When the (100) facet of HfNi2Si2 [I4/mmm, tetragonal] (d_slab = 3.7 Å) is calculated with DFT (PBE), the E_surf is 2.18 J/m².

When SrCaZr2O6 [I-42m] is calculated with MACE-MPA-0 (machine-learned potential), the maximum phonon frequency at Γ (simulation cell) is 771.9 cm-1.

When the (101) facet of fct FePt (d_slab = 13.1 Å) is calculated with DFT (PBEsol), the E_surf is 2.11 J/m².

We ran SevenNet-l3i5 (machine-learned potential) on the (010) surface of PdNiGeSi [Pmn21] (5.7 Å film) and found that its E_surf is 1.02 J/m².

When GaAl4P5 [Imm2, orthorhombic] is calculated with DFT (PBEsol), the polycrystalline P-wave velocity is 7.425 km s⁻¹, the vt (polycrystal) is 4.168 km s⁻¹ and the Debye temperature from elastic constants is 505.4 K.

When the (0001) facet of Zr3C2 [R-3c, rhombohedral] (d_slab = 10.7 Å) is calculated with DFT (PBEsol), the mean density of states in a window of roughly ±0.4 eV centred on EF is 0.727 states/eV per atom.

We ran DFT (PBEsol) on the (010) facet of HfZrO4 [P21/m, monoclinic] (d_slab = 7.1 Å) and found that its ionization potential is 5.85 eV.

We ran PBE0@PBE on the (11-20) surface of KInS2 [R-3m] (7.9 Å film) and found that its theoretical Eg (direct) is 4.191 eV.